Simulation summary

crystal  space group  system  method  remark  surface energy γ [J/m^2]
PSc<sub>3</sub> (010)  No. 62  12.4-Å-thick slab  PET-OMat-S (machine-learned potential)  -  1.24
PdTl2Br2Cl4  I4/mmm  (100) surface, 10.4 Å film  PET-MAD-S 1.6 (machine-learned potential)  -  0.12
Ir<sub>2</sub>La<sub>5</sub> (001)  No. 15  10.9-Å-thick slab  r²SCAN  -  0.95
EuHBr  P4/nmm  (100) surface, 6.1 Å film  SevenNet-0 (machine-learned potential)  -  0.41
Ir<sub>4</sub>ScY<sub>3</sub> (110)  No. 123  11.6-Å-thick slab  GGA-PBEsol  -  1.72
Ta3Ni4  I4/mmm  (100) surface, 7.8 Å film  GGA-PBEsol  -  3.16
BRh<sub>6</sub>Zn<sub>5</sub> (001)  No. 71  12.2-Å-thick slab  r2SCAN+SOC  -  1.74
Ru<sub>6</sub>V<sub>5</sub>Zn (010)  No. 65  12.6-Å-thick slab  GGA-PBEsol  -  2.98
Mg2RuGa  P63/mmc  (10-10) surface, 11.2 Å film  r2SCAN+SOC  doubtful: it includes the strain energy of another functional's geometry  1.60
Ru2AgCu3  Amm2  (010) surface, 5.0 Å film  HISS  doubtful: it includes the strain energy of another functional's geometry  1.41
ordered ZnS<sub>0.8</sub>Te<sub>0.2</sub> (100)  No. 82  8.7-Å-thick slab  PBEsol+D3  doubtful: it includes the strain energy of another functional's geometry  1.22
In<sub>2</sub>Sc<sub>3</sub>Se<sub>6</sub> (010)  No. 12  5.8-Å-thick slab  SevenNet-0 (machine-learned potential)  -  0.66
CdPb<sub>3</sub>S<sub>2</sub>Se<sub>2</sub> (10-10)  No. 166  3.6-Å-thick slab  HSE  -  0.35
WRuNi2  I-4m2  (100) surface, 7.4 Å film  GAM  doubtful: it includes the strain energy of another functional's geometry  3.05
FeIr<sub>2</sub>W (100)  No. 139  5.7-Å-thick slab  GGA-PBEsol  -  3.55
CoYb<sub>3</sub> (100)  No. 62  14.3-Å-thick slab  r2SCAN+rVV10  doubtful: it includes the strain energy of another functional's geometry  1.22